First-principles data

r²SCAN run on Pb2CdSnSe4 [R3m], (11-20) surface, 6.3 Å film finished: ionisation energy = 4.68 eV
GGA-PBEsol run on Y2Ga6As3N5 [Amm2] finished: theoretical bandgap = 0.00 eV
GGA-PBEsol run on K₂N₂Cl [#12], (010) surface, slab thickness = 12.6 Å finished: work function φ = 1.81 eV
BEEF-vdW run on Si₁₁C [#115] finished: mean density of states in a window of roughly ±0.4 eV centred on EF = 0.050 states/eV per atom
r2SCAN+rVV10 run on TaB₂ [#141], (100) surface, slab thickness = 7.9 Å finished: mean density of states in a window of roughly ±0.2 eV centred on EF = 0.242 states/eV per atom
r²SCAN run on V₃CoNi₂Si₃ [#156], (112̄0) surface, slab thickness = 5.6 Å finished: work function φ = 4.47 eV
r2SCAN+rVV10 run on RhIrB₂O₆ [#148], platinum replacing iridium (PtIr), on 1 of 4 sublattice sites finished: net spin magnetisation per cell = 1 Bohr magnetons, largest single-site spin moment (m_max) = 0.515 Bohr magnetons
r2SCAN+rVV10 run on Ti₂MnTe₆ [#164] finished: mean density of states in a window of roughly ±0.4 eV centred on EF = 0.467 states/eV per atom, spin polarization P close to the Fermi level = 31.61 %, largest single-site spin moment (m_max) = 3.556 Bohr magnetons